Simulation summary

| crystal | space group | system | functional | remark | ΔE_sub [eV] |
|---|---|---|---|---|---|
| HfPd2In | #123 | Mg_In defect, biaxially strained by +1.6% in the ordered crystal's own (001) plane, 1 out of 8 | optPBE-vdW | doubtful: it includes the strain energy of another functional's geometry | -0.49 |
| MgZr2In | #123 | Zn_In defect, substitution level 1/8 | GAM | doubtful: it includes the strain energy of another functional's geometry | 0.49 |
| TiTaMoRu | F-43m | W substituting for Mo, 1 in 8 | PET-OMAD-S (machine-learned potential) | - | 0.41 |
| Ag5PO4Se | P4/nmm | Sb substituting for P, 1 in 4 | PET-OMAD-S (machine-learned potential) | - | 4.76 |
| InGaSe2 | #25 | Pb_Ga defect (site 2 of 2), substitution level 1/8 | HSE06+D3(BJ) | doubtful: it includes the strain energy of another functional's geometry | 1.71 |
| AgCu2PS4 | #31 | Sb_P defect, substitution level 1/4 | HSE06 | - | 0.89 |
| Al6Ge5 | R-3c | Ni substituting for Al, 1 in 24 | r2SCAN+rVV10 | - | 0.89 |
| Ba2MgPd4In3 | C222 | Sr substituting for Ba, 1 in 6 | r2SCAN | - | -0.03 |
| Pt3Se4Te2 | #146 | As_Te defect (site 2 of 2), substitution level 1/8 | rev-vdW-DF2 | - | 0.02 |
| NbIr3 | #221 | Pb_Ir defect, substitution level 1/24 | r2SCAN | - | 3.06 |
| barium disilicide (BaSi2) | #191 | Ca_Ba defect, substitution level 1/12 | HSE06 | - | 0.53 |
| K4Na2AsBi | P-6m2 | Sn substituting for Bi, 1 in 4 | r2SCAN | - | 1.58 |
| Na2TlInS4 | #10 | Hg_Tl defect, substitution level 1/4 | LDA | doubtful: it includes the strain energy of another functional's geometry | 0.96 |
| Ta2PdS6 | C2/m | Se substituting for S (site 2 of 3), 1 in 18 | HSE06+D3(BJ) | - | 0.46 |
| In6PAs2Sb3 | #1 | Pb_In defect (site 5 of 6), substitution level 1/12 | r2SCAN+rVV10 | doubtful | 1.13 |
| MnFeBr4 | #166 | Cl_Br defect (next to 3 Mn), substitution level 1/16 | r2SCAN | doubtful: it includes the strain energy of another functional's geometry | -0.70 |
| TiPt2S5Se | #156 | Sb_Se defect, substitution level 1/4 | rVV10 | - | 1.54 |
| Y4BiAs2Se | #10 | Ta_Y defect (next to 3 As, 2 Bi and 1 Se), substitution level 1/16 | r2SCAN | - | 3.98 |
| Mg3RhPd2Ga3 | #189 | Li_Mg defect, substitution level 1/9 | r2SCAN | - | 0.17 |
| U2Ru2Sn | P4/mbm | Pb substituting for Sn, 1 in 6 | LDA+SOC | doubtful: it includes the strain energy of another functional's geometry | 0.75 |
| In4Al2NP5 | #6 | Ge_P defect (site 4 of 5), substitution level 1/10 | PBEsol | - | 1.48 |
| L10 NiCu | #123 | Ag_Ni defect, substitution level 1/16 | LDA | doubtful: it includes the strain energy of another functional's geometry | 0.58 |
| zircon (ZrSiO4) | - | W_Si defect, substitution level 1/6 | mBEEF | - | 6.54 |
| TiMo2Ge6 | #21 | As_Ge defect (next to 5 Ge, 2 Mo and 3 Ti), substitution level 1/24 | r2SCAN+rVV10 | - | 0.18 |
| Ti4Pt3NiGe4 | R3m | Pd substituting for Ni, 1 in 4 | optB88-vdW | doubtful: it includes the strain energy of another functional's geometry | 0.05 |
| C11b Cr2Al | - | W_Cr defect, substitution level 1/18 | PBEsol | - | 0.53 |
| Zr2FePtSb2 | #122 | Ru_Fe defect, substitution level 1/4 | HSE06 | - | -2.21 |
| Zr4InN2 | #63 | Zn_In defect, substitution level 1/4 | PET-OMat-S (machine-learned potential) | - | -0.39 |
| K3HfTa2O9 | #164 | Ru_Ta defect, substitution level 1/6 | PBEsol | - | 6.07 |
| V2MoAu | #123 | Hg_Au defect, substitution level 1/8 | r2SCAN+D3(BJ)-ATM | - | 0.62 |
| Pb7S2Te5 | P-1 | Al substituting for Pb (next to 6 Te), 1 in 14 | r2SCAN | - | 0.92 |
| BaCu3O4 | Cmmm | Fe substituting for Cu (site 2 of 2), 1 in 12 | PBEsol | - | -1.19 |